Computed values

formula & space group & system & method & remark & result & measured \\
\hline
ordered Sn0.5Si0.5O2 & Imm2 & - & DFT (r2SCAN) & - & calculated density 2.756 g cm⁻³; avg. NN distance r_NN 1.689 Å; a-axis lattice constant 5.719 Å; cell length b 9.114 Å; c-axis length 9.747 Å; average Sn-site bond length (4 nearest neighbors) 1.923 Å & - \\
IrAl3 & R-3m & -0.8% uniaxial strain along [1-100] & DFT (PBEsol) & - & mean atomic volume 15.0 A^3/atom & - \\
BaSnTi2O6 & Amm2 & - & hybrid DFT (HSE06) & - & calculated energy gap 2.72 eV & - \\
Ca2FeNbO6 & P4/mmm & - & MACE-MPA-0 (machine-learned potential) & without LO-TO splitting & top zone-centre optical mode 704 cm⁻¹ & - \\
Nb2TiRe & P2/m & -1.2% biaxial strain in the (001) plane & DFT (PBE) & - & mean density of states in a window of roughly ±0.2 eV centred on E_F 1.048 states/eV per atom; E_strain 4.505 meV per atom; average in-plane normal stress (+ tensile, − compressive) -3.213 GPa & - \\
ordered Ta0.5Nb0.5N & Pmm2 & Pmm2 order with 17% unlike pairs & DFT (PBE) & - & heat of formation -1.16 eV/atom & - \\
Li2HgGeO4 & C2221 & - & DFT (PBEsol) & without LO-TO splitting & top zone-centre optical mode 718 cm⁻¹ & - \\
HgZnSe2 & P63mc & - & DFT (PBEsol) & - & lowest optical phonon frequency at Γ (imaginary shown as negative) 23.14 cm⁻¹ & - \\
YScSi2O7 & C2 & - & DFT (PBEsol) & - & a-axis lattice constant 6.680 Å; cell length b 8.656 Å; c-axis length 4.683 Å; calculated density 3.781 g cm⁻³; avg. NN distance r_NN 1.726 Å; angle between the a and c axes of the conventional cell 101.6 ° & - \\
Li2HfMoO6 & R3 & - & DFT (PBEsol) & - & calculated density 5.756 g cm⁻³; avg. NN distance r_NN 1.937 Å; a-axis lattice constant 5.218 Å; c-axis length 14.11 Å; average Hf-site bond length (6 nearest neighbors) 2.077 Å & - \\
WP & P-6m2 & - & PET-OMAD-S (machine-learned potential) & - & lowest optical phonon frequency at Γ (imaginary shown as negative) 394.7 cm⁻¹ & - \\
ordered GaSb0.75P0.25 & P-43m & - & LDA+SOC & doubtful & mean density of states in a window of roughly ±0.2 eV centred on E_F 0.045 states/eV per atom & - \\
H & I4/mmm & +2.4% uniaxial strain along [001], other dimensions held & GW (G₀W₀@LDA) & - & calculated energy gap 14.40 eV & unstrained H2 (solid, P63/mmc): band gap = 15.0 eV (solid molecular hydrogen) \\
CuTa & Pm-3m & - & PET-OMat-S (machine-learned potential) & - & arithmetic mean of the Voigt and Reuss shear moduli 25.24 GPa; isotropic Young's modulus in the Voigt–Reuss–Hill (VRH) scheme 72.42 GPa; elastic constant C11 188.3 GPa; elastic constant C12 183.2 GPa; elastic constant C44 72.28 GPa; ν_VRH 0.435 & - \\
ZrSiC2 & Cm & -3% uniaxial strain along [001], other dimensions held & DFT (PBE) & doubtful: the gap is so narrow that the bands may be crossed or inverted & calculated energy gap 0.14 eV & - \\
ordered TiSi0.75Ge0.25 & C2/m & - & PET-OMat-S (machine-learned potential) & - & mean atomic volume 15.1 A^3/atom & - \\